Calculated properties

| Crystal | Case | Functional | Remark | ⁹¹Zr Fermi contact term A_iso [MHz] |
|---|---|---|---|---|
| monoclinic zirconium(IV) oxide | (V_O + V_O) complex, charge +1, spin 1/2, on the O site with 4 Zr at a mean 2.21 Å and the O site with 3 Zr at a mean 2.09 Å, about C1 symmetry, nucleus: Zr with 6 O at 2.03 to 2.26 Å, with the most spin | PBEsol on HSE06 geometries | hardly checked against measurements for such a metal; much of the isotropic part may be the PAW potential's error; the isotropic part is numerically unsure by about 3 MHz; the orbital term is left out, and may be large; the isotropic part lacks core polarization | -69.5 |